{"formula": "NO adsorbed on Ni(111)", "case": "lateral cell area: 0.85 nm²", "xc": "RPBE//rev-vdW-DF2", "remark": "not checked against measurements; lies above a mixture of thinner and denser layers in rev-vdW-DF2", "integral adsorption energy per adsorbate at 10.6 nm⁻² (negative if bound) [eV]": -1.65}
{"formula": "surface-bound CO on the Al-terminated (001) plane of theta-phase CuAl₂", "case": "lateral cell area: 1.46 nm²", "xc": "RPBE//rev-vdW-DF2", "remark": "not checked against measurements; the surface itself rearranges", "integral adsorption energy per adsorbate at 5.5 nm⁻² (negative if bound) [eV]": -0.29, "integral adsorption energy per adsorbate at 17.1 nm⁻² (negative if bound) [eV]": 0.05}
{"formula": "adsorbate layer of CH₃ on RuAl(100) with Al termination", "case": "lateral cell area: 1.07 nm²", "xc": "rev-vdW-DF2", "remark": "not checked against measurements", "integral adsorption energy per adsorbate at 0.9 nm⁻² (negative if bound) [eV]": -2.35, "integral adsorption energy per adsorbate at 2.8 nm⁻² (negative if bound) [eV]": -2.33, "integral adsorption energy per adsorbate at 5.6 nm⁻² (negative if bound) [eV]": -2.29, "integral adsorption energy per adsorbate at 6.5 nm⁻² (negative if bound) [eV]": -2.24, "integral adsorption energy per adsorbate at 7.4 nm⁻² (negative if bound) [eV]": -2.19, "integral adsorption energy per adsorbate at 8.4 nm⁻² (negative if bound) [eV]": -2.12}
{"formula": "adlayer of tmeda on Si-terminated CoSi2(111)", "case": "1.12 nm² cell, tmeda: tetramethylethylenediamine", "xc": "r2SCAN+rVV10//rev-vdW-DF2", "remark": "not checked against measurements", "integral adsorption energy per adsorbate at 0.9 nm⁻² (negative if bound) [eV]": -1.88, "integral adsorption energy per adsorbate at 1.8 nm⁻² (negative if bound) [eV]": -1.44, "integral adsorption energy per adsorbate at 2.7 nm⁻² (negative if bound) [eV]": -1.37}